Computed values

transition-state theory with Eckart tunneling on PBE0-D3(BJ)//ωB97X-D3(BJ) gives the gas-phase ligand exchange Mo((CH3)3CN)2(N(CH3)2)2 + BH3 → MoH((CH3)3CN)2(N(CH3)2) + BH2N(CH3)2 (remark: not checked against measurements; in ωB97M-V at 300 °C it's limited by collisions, so only an upper bound; overstated, as the saddle lies below the reactants) a log10 of the rate constant in cm³ molecule⁻¹ s⁻¹ (100 °C, high-pressure limit) of -9.2, a log10 of the rate constant in cm³ molecule⁻¹ s⁻¹ (200 °C, high-pressure limit) of -9.2, a log10 of the rate constant in cm³ molecule⁻¹ s⁻¹ (300 °C, high-pressure limit) of -9.1 and a log10 of the rate constant in cm³ molecule⁻¹ s⁻¹ (400 °C, high-pressure limit) of -9.1.
HSE06 on r2SCAN+rVV10 geometries gives antipolar orthorhombic Pbca HfO2 with a holmium cation fraction of 6.25% and a compensating oxygen-vacancy concentration of 1.56% of O sites (fully relaxed, single Hf30Ho2O63 SQS) (remark: not checked against measurements; 4f levels left out) a computed band gap (counting any defect levels) of 5.49 eV.
harmonic transition-state theory on optB88-vdW//rev-vdW-DF2 gives the decomposition of surface-bound IrH(CO)4 to surface-bound Ir(CO)4 and H on Ir(111) with 7.8 coadsorbed O atoms per nm² (supercell area of 1.03 nm²) (remark: the same calculation in rev-vdW-DF2 missed its lab check on clean surfaces' barriers; the layer rearranges into a higher form than its reference, and a lower one may exist; an adsorbed state may be short-lived; may be too fast, as any rise to the separated fragments isn't counted) a log10 of the forward rate constant in s⁻¹ (200 °C) of 12.6, a log10 of the forward rate constant in s⁻¹ (300 °C) of 12.6 and a log10 of the forward rate constant in s⁻¹ (400 °C) of 12.6.
ωB97M-V/SMD//B3LYP-D4 gives H3PO4-mediated Ti–O bond scission in the TiO2 model cluster Ti(OH)3-OTi(OH)3 in water (4 additional explicit H₂O, etchant at 1 mol L⁻¹, path starting with binding of the new group at the metal center) (remark: this method missed its lab check; the change with temperature is unreliable; a lower path may exist; the metal has fewer neighbors than in many solids, so may react far more easily than its film; the metal may hold too few waters; ωB97M-V's barriers on metals are below measured ones; forms with a further bridge, which can be much lower, were left out) a Gibbs energy barrier at 80 °C (largest rise from the reactants or any minimum reached first) of 46.7 kJ/mol, a log10 of the Eyring rate per bond in s⁻¹ (80 °C, 1 mol/L of etchant) of 6.0, a Gibbs energy barrier at 160 °C (largest rise from the reactants or any minimum reached first) of 47.3 kJ/mol and a log10 of the Eyring rate per bond in s⁻¹ (160 °C, 1 mol/L of etchant) of 7.3.
DD-PBE0 on HSE06 geometries predicts that a defect pair of an O vacancy and Sr incorporated on the Zr sublattice in m-zirconia (charge +1, spin 1/2, on the O site with 3 Zr at a mean 2.09 Å, about C1 symmetry, nucleus: Zr with 7 O at 2.02 to 2.38 Å, 2.34 Å from the atom with the most spin) (remark: this charge is never the stable one; the isotropic part lacks core polarization) has an axial ⁹¹Zr hyperfine coupling b (A∥ = a + 2b) of -0.96 MHz.
PBE0-D3(BJ)//ωB97X-D3(BJ) gives the reactant complex of the gas-phase oxidative addition Rh(hfac)(CO) + SiH2Cl2 → RhH(SiHCl2)(hfac)(CO) (singlet; hfac: hexafluoroacetylacetonate) (remark: not checked against measurements) an enthalpy at 298 K relative to the separated reactants of -113.3 kJ/mol.
r2SCAN+rVV10 gives the ligand transfer Cl* + Hhfac → hfac* + HCl, which hands hfac to a top Hf atom (originally bonded to 4 O and 3 Cl) on m-HfO2(-111) chlorinated to 9.2 Cl per nm² (1.31 nm² supercell) (remark: a far lower form of the product probably exists; includes the strain of a crowded layer) a zero-point correction to the reaction energy (from the separated reactants to the separated products) of -0.13 eV.
LAK on r2SCAN geometries gives a Ga atom (bonded to 5 O; 3.48 Å from the defect) at an O vacancy holding one H (charge -1; as H on metal; the missing O was bonded to 1 In and 3 Ga; nearest metals Ga at 1.7 Å, Ga at 1.9 Å, Ga at 2.2 Å, In at 2.5 Å and Ga at 3.4 Å) in amorphous InGaO_x (In/Ga = 1/2) (remark: such values missed their lab check; a learned potential made the glass; it may ionize in a larger cell; metals trap two of the electrons, and in HSE06 such forms are almost never as stable as charge +1) a quadrupole coupling C_Q of ⁷¹Ga of 20.0 MHz.
rev-vdW-DF2 gives CH2C(O)CHC(CH)O* on Al/Ru-terminated RuAl(110) (remark: this method missed its lab check) a formation energy (against CH4(g), H2O(g) and H2(g)) of 4.80 eV.
transition-state theory on rev-vdW-DF2//r2SCAN+rVV10 gives the reaction Ge-H* + TiCl4 → Ge-TiCl3* + HCl (ligand exchange on a hydrogen-ended surface) on Ge(111), with one H on each top Ge atom (1.25 nm² cell) (remark: not checked against measurements) a log10 of the rate constant of crossing the barrier in s⁻¹ (from the adsorbed state, 300 °C) of -0.8 and a log10 of the rate constant of crossing the barrier in s⁻¹ (from the adsorbed state, 400 °C) of 1.2.
LAK on r2SCAN geometries gives an O atom (bonded to 2 Ga and 1 Zn; 3.41 Å from the defect) at interstitial H (charge -1; as a hydroxyl; nearest metals Zn at 2.3 Å, Ga at 2.5 Å, Ga at 3.1 Å, Zn at 3.4 Å and Ga at 3.4 Å) in amorphous Ga-Zn oxide (Ga:Zn = 2:1) (remark: such values missed their lab check; a learned potential made the glass; metals trap two of the electrons) a quadrupole coupling C_Q of ¹⁷O of 4.02 MHz.
HSE06//r2SCAN+rVV10 predicts that the reaction NH2(surface) + HCl(g) → Cl(surface) + NH3(g) on β-Si3N4(10-10) with surface densities of 4.5 nm⁻² NH2 and 4.5 nm⁻² NH, following replacement of 0.8 nm⁻² NH2 with Cl (1.32 nm² supercell) (remark: not checked against measurements) has a mean reaction energy (from zero up to this coverage) of -0.36 eV.
HSE06 on r2SCAN geometries gives an In atom (bonded to 6 O at 2.15 to 2.39 Å) in amorphous InZnO_x (In/Zn = 5/1) (undefected host, quenched structure no. 3) (remark: such values missed their lab check, which had only other elements; a learned potential made the glass) a quadrupole coupling C_Q of ¹¹⁵In of 151 MHz.
DD-PBE0 predicts that the fluorine-on-oxygen substitutional defect in amorphous indium-gallium-zinc oxide (In:Ga:Zn molar ratio of 10:1:1) (at the oxygen site with four indium nearest neighbours at 2.09, 2.15, 2.26 and 2.42 Å prior to defect formation) (remark: a learned potential made the glass; not checked against measurements; one site in one model; one of its charges may have a lower form; the ion has left its site, so it's more like an interstitial near a neutral vacancy) has a transition level below conduction band (+1/-1) of -0.68 eV.
ωB97X-D3(BJ) gives the gas-phase oxidative addition Rh(EtCp)(CO) + SiH2Cl2 → Rh(SiH2Cl)(EtCp)Cl(CO) a Si-Cl distance (broken bond, in the product) of 2.77 Å, a Si-Cl Mayer bond order (broken bond, in the product) of 0.16, a Rh-Si distance (new bond in the product) of 2.30 Å, a Rh-Si Mayer bond order (new bond in the product) of 0.82, a Rh-Cl distance (new bond in the product) of 2.34 Å and a Rh-Cl Mayer bond order (new bond in the product) of 0.81.
HSE06 on r2SCAN geometries predicts that an O atom (bonded to 2 In, 1 Ga and 1 Zn; 3.07 Å from the defect) at interstitial H (charge -1; as a hydroxyl; nearest metals In at 2.7 Å, Zn at 2.7 Å, Zn at 2.7 Å, Ga at 2.9 Å and Zn at 3.0 Å) in non-crystalline In–Ga–Zn oxide with [In]:[Ga]:[Zn] = 2:1:2 (remark: such values missed their lab check; a learned potential made the glass; metals trap two of the electrons, and in HSE06 such forms are almost never as stable as charge +1; includes a lasting rearrangement of the glass; the sign means little, as η is near 1) has a quadrupole coupling C_Q of ¹⁷O of -3.48 MHz.
RPBE ΔSCF on r2SCAN+rVV10 geometries gives a C atom (in C2H5; bonded to 3 H and C) of reacted GaEt3 (split into C4H10Ga (on Al) and C2H5 (on Al)) on clean Al(111) surface (at a coverage of 0.91/nm²) (remark: its lab check passed, but had no case like this; other products may be lower) a core-level C 1s binding energy (from the Fermi level, calibrated to one measured line) of 284.46 eV.
transition-state theory on PBEsol predicts that a single Zr adatom at an A step (with a square microfacet) of Ru(0001) (remark: the same calculation in r2SCAN+rVV10 missed its lab check on barriers; the prefactor is assumed, and may be tenfold off) has a rate per path of descending the step by exchange (25 °C) of 120000 s⁻¹, a rate per path of descending the step by exchange (100 °C) of 3.6e+06 s⁻¹, a rate per path of descending the step by exchange (250 °C) of 1.7e+08 s⁻¹ and a rate per path of descending the step by exchange (400 °C) of 1.4e+09 s⁻¹.
r²SCAN predicts that F on O's site in amorphous In-Ga-Zn oxide (In:Ga:Zn = 3:1:2) (remark: a learned potential made the glass; not checked against measurements; a lower hop is often missed; one hop doesn't show how mobile it is; the sites that gave a value needn't be typical) has a standard deviation over sites of the lowest single-hop barrier (charge +1, F moves to another place) of 0.53 eV.
G₀W₀@r2SCAN + r2SCAN relaxation energies gives Pt incorporated on the Ge sublattice in α-quartz germanium dioxide (remark: spin-orbit coupling matters here, and is left out; less sure for a partly filled d or f shell; the host's gap may be too narrow; not converged with the cell's size; not checked against measurements) a transition level above valence band (-1/-2) of 5.58 eV.
rev-vdW-DF2 gives Pd substituting for one Ni atom in the outermost layer of the ferromagnetic Ni(111) surface (remark: this method missed its lab check on pure metals) a substitution energy (Pd taken from solid Pd, Ni returned to ferromagnetic solid Ni) of -0.23 eV and a segregation energy (from the like site 4.0 Å deep, negative if this site is favored) of -0.49 eV.
GGA-PBEsol predicts that randomly located chromium vacancy defects (V_Cr) in trichromium silicide (Cr3Si) (space group Pm-3n, cubic) (defect concentration 8% on the Cr sublattice, 6.2 per 100 sites overall, FM starting configuration) (remark: from only one cell) has a shortest distance from Si to the nearest Si of 3.66 Å, a shortest distance from Si to the nearest Cr of 2.39 Å and a shortest distance from Cr to the nearest Cr of 2.16 Å.
HSE06 on r2SCAN geometries predicts that a Ga atom (with a share of the trapped electrons; neighbours O at 1.87, 1.87 and 1.94 Å; nearest metal Zn at 2.53 Å; 1.7 Å from the defect) at an O vacancy holding one H (charge -1; as H on metal; the missing O was bonded to 1 Ga and 3 Zn; nearest metals Zn at 1.5 Å, Ga at 1.7 Å, Zn at 2.0 Å, Zn at 2.3 Å and Ga at 3.5 Å) in non-crystalline In–Ga–Zn oxide with [In]:[Ga]:[Zn] = 1:3:6 (remark: such values missed their lab check; a learned potential made the glass; metals trap two of the electrons, and in HSE06 such forms are almost never as stable as charge +1) has a quadrupole coupling C_Q of ⁷¹Ga of 15.7 MHz and a field-gradient asymmetry η of 0.39.
PBEsol ΔSCF on HSE06 geometries predicts that a Ga atom (bonded to 3 N at 2.01 to 2.03 Å; 0.0 Å from the defect's centre; 0.5 Å into the Al0.25Ga0.75N from the interface at the metal face (0001) of Al0.25Ga0.75N) at a Ga dangling bond (backed by three N) (charge 0; spin moment 1 μB; 0.5 Å into the Al0.25Ga0.75N from the interface at the metal face (0001) of Al0.25Ga0.75N) in a stack of Al0.25Ga0.75N capped with SiO2 on its polar surfaces (remark: atoms' shifts narrowly missed their lab check; one small model of the interface) has an initial-state part of the Ga 2p shift (relative to the same atom without the defect) of 0.27 eV and a final-state (screening) part of the Ga 2p shift (relative to the same atom without the defect) of -0.18 eV.